Simulation summary

Na2NbO6Os (C2/m) by DFT-r2SCAN → mass per unit volume 6.15 g/cm3, signed distance to the hull of all other phases (positive above) -1 meV atom⁻¹, atomization energy per atom 5.47 eV atom⁻¹, density of states at the Fermi level 0.10 per eV per atom
MnCO3 (P6322) by r²SCAN+U → formation energy from the elements -1.81 eV atom⁻¹; vs measured: MnCO3 (R-3c): formation enthalpy = -208.6 kcal/mol (crystalline)
AgF4Mn (P-1) by r²SCAN+rVV10 → average volume per atom 12.4 Å3/atom
AuH5K3 (I4/mcm) by DFT-PBEsol → average volume per atom 17.6 Å3/atom
CFe3NbTi2 (I41/amd) by DFT-r2SCAN → average volume per atom 13.0 Å3/atom
AuGaMg (P-62m) by DFT-r2SCAN → modulus of elasticity in shear 33.7 GPa, Young modulus 90 GPa
Li5LaGe2 (R-3m) by r²SCAN+rVV10 → net magnetic moment μ 0.00 μB/atom
Lu2ThS4 (P2/m) by DFT-HSE06 → formation energy from the elements -2.13 eV atom⁻¹
GaLiY (Immm) by DFT-PBE → mass per unit volume 4.30 g/cm3, signed distance to the hull of all other phases (positive above) 98 meV atom⁻¹, atomization energy per atom 3.16 eV atom⁻¹, density of states at the Fermi level 0.92 per eV per atom
F4NiPd (P-421m) by r²SCAN+U → calculated energy band gap 2.05 eV
CCo3In (Pm-3m) by DFT-r2SCAN → average volume per atom 11.2 Å3/atom
CsHg3O6Sb (R-3) by r²SCAN+rVV10 → bulk elastic modulus 35 GPa